compound	space group	method	CIELAB lightness L*	CIE 1976 a* coordinate	b*	C*
Tl2SnTeSe	P21/m	r²SCAN+rVV10	74	-1	-2	2
Pd3GaSn2	Cmcm	r2SCAN	81	2	4	5
Sr3MgIn2	P4/mmm	r2SCAN	83	-1	4	4
Sc3RuAl2	P4/mmm	r2SCAN	79	1	3	3